DFT results

[RPBE at r²SCAN's lattice] 4H-SiC, Si self-interstitial, 4H polytype, charge -2, C1 symmetry, local vibrational mode: the highest of 4 found about its light atoms, mostly of atoms other than the defect's Si (remark: further local modes may be missing; may lie within the host's longitudinal optical band): harmonic frequency ω = 958 cm^-1
[r²SCAN+rVV10] otherwise H-covered Si(110), band of the symmetric Si-H stretch of SiH2 bonded to Cl and Ge (one mode per cell) at the reacting site after the step SiH2Cl2(g) → SiH2Cl* + Cl* (at two bonded surface atoms (bare Ge and bare Ge)), 1.3 nm² cell (remark: the product may have lower forms): harmonic frequency ω = 2218 cm^-1, Morse-corrected vibrational frequency = 2141 cm^-1, harmonic frequency of the deuterated isotopologue (D replacing H) = 1588 cm^-1
[rev-vdW-DF2] amorphous SiO2 with 4.1 OH/nm², band of the O-H stretch of hydrogen-bonded OH bonded to Mo and Si (one mode per cell) at the reacting site before the step O-H* + O-MoCl4* → (O)2MoCl3* + HCl (earlier: MoCl5 binds at O-H and loses Cl as HCl), 1.5 nm² per periodic cell (remark: such values missed their lab check in r2SCAN+rVV10; one small patch, and a learned potential made the glass): harmonic frequency ω = 3108 cm^-1
[HSE06 at r²SCAN's lattice] GaN, F interstitial next to Al substituting for Ga, charge +1, Cs symmetry, local vibrational mode: the highest of 7: harmonic frequency ω = 784 cm^-1
[HSE06 at r²SCAN's lattice] zinc-blende GaAs in F-43m, Si on As's site next to Si on Ga's site, charge 0, C3v symmetry, local vibrational mode: the 3rd highest of 4, 2-fold degenerate: vibrational wavenumber in the harmonic approximation using a cell with 64 sites and a single k point = 365 cm^-1
[r²SCAN+rVV10] AlN(10-10), with one NH2 on each top Al and one H on each top N, band of the N-H stretch of weakly hydrogen-bonded NH bonded to Al and Si (one mode per cell) at the reacting site after the step N-H* + SiMe3(NMe2) → N-SiMe3* + HNMe2, 0.9 nm² cell (remark: the product may have lower forms): harmonic frequency ω = 3397 cm^-1, harmonic frequency of the deuterated isotopologue (D replacing H) = 2480 cm^-1
[rev-vdW-DF2] hydroxylated m-HfO2(-111) (2.3 terminal OH and 2.3 μ-OH per nm²), band of the bend of OH bonded to Hf (mixed with the bend of OH bonded to two Hf; the lower in wavenumber of 2 such; one mode per cell) at the reacting site after the step O-H* + HfI4 → O-HfI3* + HI, 1.3 nm² per periodic cell (remark: such values missed their lab check in r2SCAN+rVV10; the product may have lower forms): harmonic frequency ω = 673 cm^-1
[r2SCAN meta-GGA] β-Si3N4, Hf substituting for Si next to C substituting for Si, charge -3, C1 symmetry, local vibrational mode: the highest of 2 found about its light atoms, mainly a stretch of N-C (remark: the defect has a further local mode, which wasn't calculated): harmonic frequency ω = 1238 cm^-1, harmonic LVM frequency (defect carbon as ¹³C instead of ¹²C) = 1209 cm^-1, harmonic LVM frequency for ¹⁵N instead of ¹⁴N at one nitrogen located 1.38 Å from the defect carbon = 1225 cm^-1
[ωB97X-D3(BJ)] gaseous COCl2⁺, doublet, cation of: carbonyl chloride: vibrational wavenumber in the harmonic approximation (mode 1 out of 6, lowest first) = 249 cm^-1, vibrational wavenumber in the harmonic approximation (mode 2 out of 6, lowest first) = 302 cm^-1, vibrational wavenumber in the harmonic approximation (mode 3 out of 6, lowest first) = 574 cm^-1, vibrational wavenumber in the harmonic approximation (mode 4 out of 6, lowest first) = 650 cm^-1, vibrational wavenumber in the harmonic approximation (mode 5 out of 6, lowest first) = 1015 cm^-1, vibrational wavenumber in the harmonic approximation (mode 6 out of 6, lowest first) = 1417 cm^-1
[r²SCAN+rVV10] Ge(100)-(2×1):H,OH (one of each per dimer, OH at the same end of every dimer in a row), band of the Ge-O stretch of O bonded to Ge and Mo (mixed with the skeletal bend at Mo bonded to Cl and three O; one mode per cell) at the reacting site after the step O-H* + MoO2Cl2 → O-MoO2Cl* + HCl, 1.3 nm² per periodic cell (remark: the product may have lower forms): harmonic frequency ω = 461 cm^-1, harmonic frequency of the deuterated isotopologue (D replacing H) = 461 cm^-1
[r2SCAN meta-GGA] monoclinic InGaZnO4 in P2/m, #10, Si substituting for Ga next to N substituting for O, Ga and Zn ordered in rows, charge +2, C1 symmetry, local vibrational mode: the highest of 3, shared by the defect's N and Si (remark: its lab check passed, but had no case like this): harmonic frequency ω = 913 cm^-1, harmonic wavenumber for ²⁸Si → ³⁰Si isotopic substitution at the Si atom of the defect = 902 cm^-1, harmonic wavenumber after ¹⁴N → ¹⁵N isotopic substitution at the defect N atom = 903 cm^-1, ω_harm (¹⁶O→¹⁸O, one O at 1.65 Å from defect Si) = 909 cm^-1
[DFT (PBEsol)] hydroxylated bixbyite In2O3(111), with 3.4 bridging OH per nm², band of the rock of CH3 bonded to Si (mixed with the antisymmetric Si-C stretch of CH3 bonded to Si; the 2nd highest in wavenumber of 3 such; 2 modes per cell) at the reacting site after the step O-H* + SiMe3(NMe2) → O-SiMe3* + HNMe2, 1.8 nm² cell (remark: such values missed their lab check in r2SCAN+rVV10; the product may have lower forms): intensity-weighted centroid of the harmonic frequencies = 723 cm^-1
[DFT (PBEsol)] hydroxylated α-Al2O3(0001) (15.3 bridging OH/nm²), band of the symmetric Al-O stretch of O bonded to two Al and Hf (mixed with the Hf-O stretch of O bonded to two Al and Hf; skeletal bend at Al bonded to six O; one mode per cell) at the reacting site after the step O-H* + Hf(OMe)4 → O-Hf(OMe)3* + MeOH, 1.4 nm² per periodic cell (remark: such values missed their lab check in r2SCAN+rVV10; the product may have lower forms; less sure, as it couples to atoms that were held): harmonic frequency ω = 753 cm^-1
[ωB97X-D3(BJ)] gaseous RhI3⁻, quartet, anion of: rhodium triiodide (remark: a ground state's spin is unsure): vibrational wavenumber in the harmonic approximation (mode 1 out of 6, lowest first) = 37 cm^-1, vibrational wavenumber in the harmonic approximation (mode 2 out of 6, lowest first) = 38 cm^-1, vibrational wavenumber in the harmonic approximation (mode 3 out of 6, lowest first) = 50 cm^-1, vibrational wavenumber in the harmonic approximation (mode 4 out of 6, lowest first) = 142 cm^-1, vibrational wavenumber in the harmonic approximation (mode 5 out of 6, lowest first) = 216 cm^-1, vibrational wavenumber in the harmonic approximation (mode 6 out of 6, lowest first) = 217 cm^-1
[ωB97X-D3(BJ)] gaseous RhOCl2, name: dichlorooxorhodium: vibrational wavenumber in the harmonic approximation (mode 1 out of 6, lowest first) = 107 cm^-1, vibrational wavenumber in the harmonic approximation (mode 2 out of 6, lowest first) = 114 cm^-1, vibrational wavenumber in the harmonic approximation (mode 3 out of 6, lowest first) = 207 cm^-1, vibrational wavenumber in the harmonic approximation (mode 4 out of 6, lowest first) = 404 cm^-1, vibrational wavenumber in the harmonic approximation (mode 5 out of 6, lowest first) = 437 cm^-1, vibrational wavenumber in the harmonic approximation (mode 6 out of 6, lowest first) = 1070 cm^-1
[HSE06 at r²SCAN's lattice] beta-Ga2O3 in C2/m, #12, H interstitial next to Be substituting for Ga, charge 0, at a 4-fold site of Ga, Cs symmetry, local vibrational mode: the 3rd highest of 3 (remark: its lab check passed, but had no case like this; may lie within the host's longitudinal optical band): harmonic frequency ω = 866 cm^-1
[ωB97X-D3(BJ)] gaseous CrF2⁻, sextet, anion of: chromium difluoride: vibrational wavenumber in the harmonic approximation (mode 1 out of 4, lowest first) = 92 cm^-1, vibrational wavenumber in the harmonic approximation (mode 2 out of 4, lowest first) = 94 cm^-1, vibrational wavenumber in the harmonic approximation (mode 3 out of 4, lowest first) = 447 cm^-1, vibrational wavenumber in the harmonic approximation (mode 4 out of 4, lowest first) = 535 cm^-1